DFT results

Task: estimate the HSE06-D3(BJ)//r2SCAN+rVV10 result for the reaction Zn (adatom) + Ga (top layer) → Zn (top layer) + Ga (adatom) (an adatom's exchange into the top layer) on clean GaP(110) (1.25 nm² cell) (remark: not checked against measurements).
Answer: energy of the products relative to the reactants -0.05 eV

Q: What does HSE06 on r2SCAN geometries give for an O atom (bonded to 3 In and 1 Zn at 1.96 to 2.22 Å) in amorphous indium zinc oxide with an atomic In:Zn ratio of 5:1 (defect-free, melt-quenched sample 3) (remark: such values missed their lab check; a learned potential made the glass)?
A: The C_Q (e²qQ/h) of ¹⁷O is -2.39 MHz.